amorphous InGaZnO4 of low density (4.75 g/cm³), Ga atom (neighbours O at 1.80, 1.86 and 1.97 Å; H at 1.56 Å; nearest metal Zn at 2.78 Å; 1.56 Å from the defect) at interstitial H (charge -1; as H on metal; nearest metals Ga at 1.6 Å, Zn at 2.4 Å, Ga at 3.3 Å, Zn at 3.4 Å and Zn at 3.5 Å) | HSE06 on r2SCAN geometries (remark: such values missed their lab check; a learned potential made the glass; usually not the lowest form at this charge) | ⁷¹Ga quadrupolar coupling constant C_Q: 29.6 MHz | η_Q: 0.53